DFT results

trigonal LiAgPtF₆ (space group P3̄1c) by DFT (r2SCAN) → DOS effective mass md* of the conduction band 13 mₑ, NC (300 K) 1.1e+21 cm^-3, energy separation between the two lowest conduction bands 0.00 eV, mh* 4.5 mₑ, hole density-of-states effective mass 10 mₑ, valence band effective density of states Nv at 300 K 8.4e+20 cm^-3